First-principles data

r2SCAN run on Ba1 Ga1 H5 (P21, No. 4) finished: Ga quadrupolar coupling constant CQ (absolute value) = 16.9 MHz, highest nuclear quadrupole resonance frequency of gallium = 8.44 MHz
r2SCAN run on KAg2HfF8 (P-1) finished: me* at 13° from [101] = 13 mₑ, electron effective mass at 13° from the normal to the ac plane = 44 mₑ
r2SCAN run on Ca1 Ir9 La2 (R-3m, No. 166) finished: density = 15.5 g/cm³
r2SCAN run on Mn5Si2 (P41212) finished: 3d-projected local density of states at the Fermi level per eV per manganese atom = 0.69, 3p-projected local density of states at the Fermi level per eV per silicon atom = 0.21
r2SCAN run on Cr1 S6 Tl3 Y2 (C2/m, No. 12) finished: E_f = -1.4 eV/atom
r2SCAN+rVV10 run on Bi2 La1 Rb3 S6 (C2/m, No. 12) finished: electron effective mass at 3° from the a axis = 0.57 mₑ, effective electron mass in the b direction = 0.64 mₑ, effective electron mass at 3° to the ab-plane normal = 6.2 mₑ
r2SCAN+U run on Ce1 Cr2 O6 V1 (R3, No. 146) finished: Ce magnetic moment = 0.91 Bohr magnetons, V magnetic moment = 1.59 Bohr magnetons
r2SCAN run on Cd1 Ni4 Pr1 (F-43m, No. 216) finished: optical reflectivity R at 450 nm = 46 %, optical reflectivity R at 550 nm = 59 %, optical reflectivity R at 633 nm = 64 %, optical reflectivity R at 650 nm = 64 %